Calculations on the (100) face of Sr4Sb2N (I4/mmm, no. 139) (10.0 Å thick film) with PET-OMat-S (machine-learned potential) yield a specific surface energy of 0.56 J m-2.
Calculations on the (100) face of Sr2BaO3 (Immm, no. 71) (3.7 Å thick film) with r²SCAN+D4 yield an E_vac − E_CBM of 0.92 eV.
With DFT-r2SCAN, we obtain for NiPt2 (I41/amd, no. 141) a DOS within ~0.4 eV of EF of 1.125 states/eV per atom, a spin polarisation of the electronic states near the Fermi level of -49.20 % and a maximum local spin moment of 0.984 μB.
With PBEsol+DMFT, we obtain for CoIr3Ni3Ru5 (Imm2, no. 44) a calculated band gap of 0.00 eV.
Calculations on InAg5 (R32, no. 155) with SevenNet-l3i5 (machine-learned potential) yield a volume of 18.7 Å³ per atom.
With DFT-r2SCAN, we obtain for Y_Mg in orthorhombic magnesium silicon nitride (sublattice concentration 1/8) a substitutional energy of 2.00 eV.
With DFT-r2SCAN, we obtain for the (100) face of Ag2SiSe3 (Cmc21, no. 36) (12.0 Å thick film) an E_vac − E_CBM of 4.08 eV.
Calculations on the (010) face of Au3InSbBi (P21/m, no. 11) (6.1 Å thick film) with GAM (remark: doubtful) yield a DOS within ~0.2 eV of EF of 0.372 states/eV per atom.
Calculations on WB2 (tungsten diboride) (R-3m, no. 166) with M06-SX yield a DOS within ~0.4 eV of EF of 0.218 states/eV per atom.
Calculations on the (11-20) face of TlScGeCl6 (P312, no. 149) (6.7 Å thick film) with HSEsol yield an IP of 7.69 eV.
With DFT-HSE06, we obtain for the (0001) face of Mg4Ca3 (P63/m, no. 176) (13.6 Å thick film) a calculated band gap of 0.00 eV.
Calculations on the (100) face of Bi2Sc4O (I4/mmm, no. 139) (10.7 Å thick film) with DFT-r2SCAN yield a calculated band gap of 0.00 eV.
With DFT-r2SCAN, we obtain for Lu substituting for Sr in SrCuAs (I41md) (1 in 10) a substitutional energy of 0.51 eV.
Calculations on the (001) surface of CrIr3 (Pmmn) (9.3 Å film) with PET-OMat-S (machine-learned potential) yield a specific surface energy of 2.62 J m-2.
With LDA+SOC, we obtain for the (100) surface of Pu2Ni2Sn (P4/mbm) (3.5 Å film) (remark: not the ground state) a workfunction of 3.15 eV.
With DFT (LDA), we obtain for the (010) face of Al4CoTi (Amm2, no. 38) (5.9 Å thick film) a workfunction of 4.16 eV.